1. C-type scandia, gold diffusing interstitially, path: the lowest for long-range travel, charge +1: DFT-HSE06 (remark: a rival form or path lies close; not checked against measurements) lowest principal value of the saddle's elastic dipole less the ground state's orientation average (positive if it expands the crystal) -2.6 eV, middle principal value of the saddle's elastic dipole less the ground state's orientation average (positive if it expands the crystal) 8.5 eV, highest principal value of the saddle's elastic dipole less the ground state's orientation average (positive if it expands the crystal) 17.9 eV